r²SCAN predicts that the BaPt2O6(0001) surface (No. 162) (half a layer of Ba termination above 3 O) has an electron work function of 3.23 eV.
r²SCAN predicts that the HoCo3Cu2(10-11) surface (No. 191) (half a layer of Co termination above half a layer of Cu and HoCo2) has an electron work function of 4.09 eV.